{"formula": "WS2", "case": "sheet, -1% biaxial strain in its plane", "xc": "PBE", "calculated band gap Eg [eV]": 2.0}
{"formula": "cubic NbS", "sg": "F-43m, cubic", "xc": "rSCAN", "calculated band gap Eg [eV]": 0.0}
{"formula": "tetragonal Cs2LiInCl4", "sg": "P4mm, tetragonal", "case": "on the lattice of Cs2LiAgCl4", "xc": "HSE06", "calculated band gap Eg [eV]": 3.1}
{"formula": "cubic Ag4OS", "sg": "P-43m, cubic", "xc": "GW (G₀W₀@LDA)", "calculated band gap Eg [eV]": 1.8}
{"formula": "trigonal TaWN2", "sg": "P3m1, trigonal", "case": "+3% biaxial strain in the (0001) plane", "xc": "PBE", "calculated band gap Eg [eV]": 0.0}
{"formula": "hexagonal Ta3V7Si6", "sg": "P-62m, hexagonal", "case": "on the lattice of Ta3V7Ge6", "xc": "SCAN", "calculated band gap Eg [eV]": 0.0}
{"formula": "zinc-blende CdTe", "sg": "F-43m, cubic", "case": "-1% uniaxial strain along [001]", "xc": "HSE06", "calculated band gap Eg [eV]": 1.1, "expt.": "unstrained CdTe (F-43m): band gap = 1.47 eV (direct)"}
{"formula": "monoclinic Cd3ZnSe2Te2", "sg": "Cm, monoclinic", "case": "-2% uniaxial strain along [001]", "xc": "PBE", "calculated band gap Eg [eV]": 0.5}
{"formula": "hexagonal MgC6", "sg": "P6/mmm, hexagonal", "xc": "optB88-vdW", "calculated band gap Eg [eV]": 0.0}
{"formula": "orthorhombic Ta2VC3", "sg": "Immm, orthorhombic", "xc": "LDA (VWN)", "calculated band gap Eg [eV]": 0.0}
{"formula": "Ga3Al2P3As2", "sg": "R3m", "case": "+4.5% shear strain between [0001] and [1-100]", "xc": "SCAN", "calculated band gap Eg [eV]": 1.3}
{"formula": "TlSbO3", "sg": "R-3", "xc": "HSE06", "calculated band gap Eg [eV]": 3.5}
{"formula": "monoclinic Cu3In2AlO6", "sg": "C2/m, monoclinic", "xc": "HSE06", "calculated band gap Eg [eV]": 2.0}
{"formula": "orthorhombic Cd2HgS3", "sg": "Imm2, orthorhombic", "case": "-2.25% biaxial strain in the (001) plane", "xc": "HSE06@PBE", "calculated band gap Eg [eV]": 1.4}
{"formula": "Ga3AlN4", "sg": "P3m1", "case": "+1% biaxial strain in the (0001) plane", "xc": "GW (G₀W₀@PBEsol)", "calculated band gap Eg [eV]": 3.7, "expt.": "Al0.25Ga0.75N (alloy): optical gap = 4.2 eV (film, nanostructure, 10 K, approximate absorption edge, waveguide layer in GaN quantum dot heterostructure, photoluminescence excitation)"}
{"formula": "MoAg", "sg": "Cmmm", "case": "+2.25% shear strain between [010] and [100]", "xc": "r2SCAN", "calculated band gap Eg [eV]": 0.0}